Simulation summary

1. Ba3 Ga2 (C2/c): r2SCAN meta-GGA shortest nearest-neighbor distance 2.532 Å
2. O5 Ti1 W1 (Cm): HSE06 hybrid DFT shortest nearest-neighbor distance 1.658 Å
3. Co1 Ni2 Pt3 (C2/m): DFT (PBEsol) shortest nearest-neighbor distance 2.567 Å
4. K2 Pb1 S1 Se1 (P21/m): HSE06 hybrid DFT shortest nearest-neighbor distance 2.561 Å
5. Ba3NF3 (P21/m): r2SCAN meta-GGA shortest nearest-neighbor distance 2.580 Å
6. Cu1 Hg2 In1 Se4 (Cm): r2SCAN meta-GGA shortest nearest-neighbor distance 2.420 Å
7. Al1 Co1 Cu2 (C2/m): r2SCAN meta-GGA shortest nearest-neighbor distance 2.442 Å
8. Cr1 Ru2 (C2/m): r2SCAN meta-GGA shortest nearest-neighbor distance 2.544 Å
9. Nb1 Ta10 (C2/m): r2SCAN meta-GGA shortest nearest-neighbor distance 2.849 Å
10. Co2 Ir1 (C2/m): DFT (PBEsol) shortest nearest-neighbor distance 2.457 Å
11. lanthanum diarsenide (P21/c): HSE06 hybrid DFT shortest nearest-neighbor distance 2.468 Å
12. Fe4 Ni1 Pd3 (C2/m): r2SCAN meta-GGA shortest nearest-neighbor distance 2.513 Å